| formula | space group | case | functional | remark | result |
|---|---|---|---|---|---|
| cuprite (copper(I) oxide) | - | under +2.25% shear between [001] and [110] | PET-OMat-S (machine-learned potential) | - | lowest zone-centre optic mode frequency (negative when imaginary) 36.82 cm⁻¹ |
| zirconium disulfide | P21/c | ε_biax = -1.2% in the (001) plane | DFT (PBEsol) | - | average volume per atom 19.6 Å³/atom |
| SiC7 | P-43m | ε_biax = +1% in the (001) plane | Tersoff (force field) | - | average volume per atom 6.8 Å³/atom |
| Br2Cl3F3 | Cm | +2.25% biaxial strain in the (001) plane | PBE+D3(BJ) | doubtful | electron band mass 1.68 m₀ |